wurtzite AlN (space group P63mc), Ca on Al's site next to Zr on Al's site, charge +1, spin 1/2, about C1 symmetry, nucleus: Al with 4 N at 1.86 to 1.94 Å, 1.94 Å from the atom with the most spin; PBEsol on HSE06 geometries; ²⁷Al quadrupolar coupling constant 8.13 MHz; atomic spin population (Voronoi partitioning) 0.002 electrons